DFT results

the reaction Ru(acac)2(CO)2(g) + 2 BH3(g) → Ru(s) + 2 BH2OC(CH3)(CHC(CH3)(O))(g) + 1/4 Hacac(g) + 3/4 CO2(g), Hacac: acetylacetone (enol), acac: acetylacetonate by ωB97M(2) with measured sublimation enthalpies (remark: the same calculation in ωB97M-V missed its lab check) → ΔH(298 K) of reaction -3.87 eV
bare Cu(111), C atom (in C4H13AlN; bonded to 3 H and C) of reacted AlH3(NEtMe2) (split into C4H13AlN (on Cu) and H (on Cu)), coverage 1.14 per nm² by r2SCAN on r2SCAN+rVV10 geometries (remark: other products may be lower) → Bader atomic charge q(C) in the electronic ground state 0.01 e
otherwise clean Si0.75Ge0.25(001)-2×1, strained to the lattice of Si (−1.0%), reaction Cl* + H* → HCl(g) (recombinative desorption) at neighbouring atoms of two dimers in one row (Ge-Cl and Ge-H), 2.36 nm² cell by RPBE//r2SCAN+rVV10 (remark: r2SCAN+rVV10 missed its lab check on barriers; one random arrangement of the alloy; the saddle may be that of another motion) → barrier height 1.13 eV, reverse reaction barrier relative to the adsorbed product state 0.10 eV, overall kinetic barrier for reaction and desorption (largest cumulative climb between any state and a later one) 1.13 eV
charge-compensated Al-doped tetragonal HfO2 (P42/nmc) with Al on 6.25% of cation sites and vacancies on 1.56% of O sites, polar-phase (111) in-plane lattice, ε∥ = +2%, this phase in its lowest-energy epitaxial orientation, single quasirandom Hf30Al2O63 supercell by HSE06 on r2SCAN+rVV10 geometries (remark: not checked against measurements; the tetragonal cell is distorted, and is tetragonal only on average) → highest occupied level relative to that of the polar Pca2_1 film, aligned at the anions -0.10 eV, CBO with respect to the polar Pca21 film, aligned at the anions 0.43 eV
Al5W [P6322, no. 182], W_Al center, Wyckoff position 2b (Al) by DFT-r2SCAN → relaxation volume V_rel calculated with a supercell of 216 lattice sites -0.3 Å3, shortest defect–Al distance 2.75 Å
the gas-phase reaction C6H5NH2 + Si(O)(OSiH3)2 → Si(OH)(OSiH3)2(NHC6H5), second reactant: a molecular model of a silanone, which is an Si=O; surface modeled: silica by ωB97X-D3(BJ) → q(Si) at the reaction center of the product molecule (Hirshfeld) 0.58 e
clean (0001) surface of cobalt, surface Co atom (bonded to 9 Co, and to Mo of the adsorbate; level with the adsorbate-free surface's top heavy atom) beside reacted MoO2Cl2 (split into ClMoO2 (on Co) and Cl (on Co)), adsorption density 1.19 nm⁻² by RPBE ΔSCF on r2SCAN+rVV10 geometries (remark: its lab check passed, but had no case like this; its calibration, in a metal, may not carry over; other products may be lower; about the mean of a spin-split line) → Co 2p3/2 core-level binding energy relative to EF (calibrated against one experimental peak) 778.41 eV
amorphous InGaZnO4, O atom (bonded to 2 In and 2 Ga at 1.88 to 2.38 Å), undefected host, quenched structure no. 6 by LAK on r2SCAN geometries (remark: such values missed their lab check; a learned potential made the glass) → ¹⁷O quadrupole coupling constant (C_Q) -3.14 MHz